Simulation summary

| crystal | case | theory | result |
|---|---|---|---|
| gas-phase addition reaction Rh[MeC(NMe)2](CO)₂ + GeH₄ → RhH[MeC(NMe)2](GeH₃)(CO)₂ | Me-amd: N,N'-dimethylacetamidinate | ωB97X-D3(BJ) | product Ge-H distance for the bond that was broken 2.66 Å; Ge–H Mayer bond order in the product (broken bond) 0.05; Rh-Ge distance in the product (new bond) 2.41 Å; Rh-Ge Mayer BO (bond formed, product) 0.80; Rh-H distance in the product (new bond) 1.56 Å; Rh-H Mayer BO (bond formed, product) 0.85 |
| the intermediate in the aqueous oxidation of the Ge-H bond of Ge(SiH3)2(OH)-H (a cluster model of SiGe) by H2O2 | 3 further explicit waters, etchant at 1 mol/L, multistep oxidation; at this point: adduct | B3LYP-D4/C-PCM | internuclear distance of the scissile Ge–H bond to the leaving group 1.542 Å |
| TS for the homogeneous vapor-phase exchange of ligands that converts GeH₂(CH₃)₂ and Al(CH₃)₃ into GeH(CH₃)₃ and AlH(CH₃)₂ | singlet pathway | ωB97X-D3(BJ) | length of the breaking Ge–H bond 1.82 Å; Mayer bond order of the breaking Ge–H bond 0.36; length of the breaking Al–C bond 2.08 Å; Mayer bond order of the breaking Al–C bond 0.70; d(Ge–C) of the forming bond 2.42 Å; BO_Mayer(Ge–C) of the forming bond 0.44 |